KBaSb (potassium barium antimonide) [F4̄3m] by r2SCAN => static dielectric constant ε0 9.0
Tc₅ZnGa₃Si₆ (technetium zinc gallium silicide) [C2] by r2SCAN => static dielectric constant ε0 47.0